Calculations on an interstitial carbon impurity just beneath the (111) face of rhodium (areal carbon concentration 1.8 nm⁻², lowest-energy configuration with the atom in the first 2.15 Å below the surface) with r2SCAN+rVV10 on rescaled rev-vdW-DF2 geometries (remark: the same calculation in rev-vdW-DF2 missed its lab check on pure metals; the slab may have a lower magnetic state) yield a C absorption energy relative to CH4(g) − 2 H2(g) (negative if exothermic) of 1.82 eV and a relative energy vs. surface C of 0.34 eV.

Calculations on the step in which adsorbed RuF5 and adsorbed Zn react to give adsorbed RuF4 and adsorbed ZnF on Ru(0001) with RPBE//rev-vdW-DF2 (remark: this method puts whole depositions too far uphill) yield a ΔE_rxn (species adsorbed separately) of -0.70 eV.

Calculations on ZrO2 with the monoclinic P21/c structure, La acceptors on 6.25% of the cation sublattice, O-site vacancies (1.56%) providing charge compensation (epitaxially strained to the (001) plane of the polar phase at -1% biaxial strain, in its own lowest-energy orientation, single Zr30La2O63 SQS) with LDA (remark: not checked against measurements) yield a smallest pseudocubic lattice constant of 4.991 Å, a bpc (apc ≤ bpc ≤ cpc) of 5.187 Å and a longest pseudocubic lattice constant of 5.284 Å.

With HSE06, we obtain for a Si atom (bonded to 3 Si at 2.32 Å; 0.0 Å from the defect's centre; 1.3 Å into the Si from the interface) at a Si dangling bond (backed by three Si, a centre of the Pb family) (charge +1; 1.3 Å into the Si from the interface) in a stack of Si(110)–SiO2 interface (remark: one small model of the interface) a ground-state intrinsic atomic orbital (IAO) charge on the silicon atom of 0.13 e.